## BaSm2ZnO5 (Pnma, orthorhombic)
DFT-r2SCAN results
static relative permittivity: 21.6
observed: static permittivity = 19.5 (ceramic, microwave frequency)

## LiMnPO4 (Pnma)
DFT-r2SCAN results
computed minimum direct energy gap: 3.71 eV